Calculated properties

DFT (LDA) run on SiTe (silicon monotelluride) (space group P-3m1, #164), nanosheet, 2 layers (remark: doubtful) finished: work function = 3.8 eV
DFT-r2SCAN run on N₂Ti₃Zr (space group Amm2, #38), (010)-oriented surface, 6.9 Å film finished: work function = 3.6 eV
DFT (LDA) run on NbW₂ (space group P-3m1, #164) finished: density of electronic states g(E) within roughly 0.2 eV on either side of the Fermi level = 0.442 states/eV per atom
DFT (LDA) run on AlIn₅NP₅ (space group Cm, #8), neutral P-site vacancy (site 3 of 5), 24-atom cell, from the pure elements finished: ΔEf = 2.4 eV
DFT-HSE06 run on AgCl₃Mg (space group P-31m, #162), Cu-for-Mg substitution, 1 in 6 (remark: doubtful: it includes the strain energy of another functional's geometry) finished: substitution energy E_sub = 4.1 eV
PBEsol+D4 run on RbKNaSb (space group F-43m), neutral Na vacancy, 32-atom cell (remark: doubtful: the moment doesn't fit the electron count, so bands are partly filled on this k-mesh) finished: M_tot per cell = 0.779 μ_B, maximum site-projected spin moment = 0.091 μ_B
DFT-r2SCAN run on Ru4Ir4Ni (space group I4/mmm), (001) surface, 7.5 Å film finished: surface formation energy = 3.1 J/m^2
HSE03 run on Ir₂Ti₃W, thin (110)-oriented layer, about 9 Å thick ({110} on the underlying cubic axes) finished: theoretical bandgap = 0.0 eV
HSEsol run on Ge₅Si (space group P-62m, #189), (10-11)-oriented surface, 8.8 Å film, hydrogen-capped finished: theoretical bandgap = 1.9 eV
r2SCAN+SOC run on Ca₂In₆Mg (space group P-3m1, #164) (remark: doubtful: it includes the strain energy of another functional's geometry) finished: formation enthalpy = -0.4 eV/atom
DFT-PBEsol run on NiPb₃Y₅ (space group P6₃/mcm, #193), neutral Y antisite on the Pb site, 36-atom cell finished: density of electronic states g(E) within roughly 0.4 eV on either side of the Fermi level = 0.837 states/eV per atom
DFT-r2SCAN run on CoV (space group Pm-3m, #221) finished: lattice parameter a = 2.889 Å, crystal density = 7.570 g/cc, ⟨dNN⟩ = 2.502 Å, mean nearest-neighbour (NN) distance of cobalt for a coordination number of 8 = 2.502 Å
DFT-HSE06 run on AsGaIn₄P₄ (space group Imm2, #44), (010)-oriented surface, 6.2 Å film finished: theoretical bandgap = 0.8 eV
DFT-r2SCAN run on Rh₇V₃ (space group C2/m, #12) finished: lattice parameter a = 13.71 Å, b-axis length = 3.784 Å, unit cell dimension c = 5.331 Å, crystal density = 10.76 g/cc, ⟨dNN⟩ = 2.599 Å, angle between the a and c axes of the conventional cell = 103.0 degrees
DFT-HSE06 run on LaO₁₂Ta₄ (space group Im-3m, #229), Nb-for-Ta substitution, 1 in 8 finished: substitution energy E_sub = 0.8 eV
DFT-r2SCAN run on LaY2AlC (space group P4/mmm), neutral La vacancy, 40-atom cell finished: mean radial displacement of the defect's first coordination shell (positive outward) = 0.057 Å, greatest distance moved by any host atom = 0.323 Å